Computed values

MACE-MPA-0 (machine-learned potential) predicts that In3PAs2 in Pmm2, no. 25 (-2% isotropic strain within the (001) plane) has a ΔE vs. the undeformed cell of 4.624 meV atom⁻¹ and a ⟨σ∥⟩ (tension positive) of -1.310 GPa.